Calculated properties

compound; symmetry; theory; nearest-neighbour Li–P distance [Å]; nearest-neighbour Li–Ba distance [Å]
BaLiP; P6_3/mmc; r2SCAN+rVV10; 2.60; 3.38